DFT results

Formula; System; Method; Remark; Electron barrier shift ΔΦ_e at the upper interface (nonstoichiometric minus stoichiometric) [eV]
a shorted capacitor of wurtzite AlN (0001) between Pt(111) electrodes; 8 cation planes thick, fcc Pt strained to fit the film, abrupt single-domain model, with 1 N added for each outermost cation at its top interface, polarized toward the top interface; TASK on r2SCAN+rVV10 geometries; "not checked against measurements; an electrode reconstructed; an electrode reconstructed in the reference capacitor"; -1.28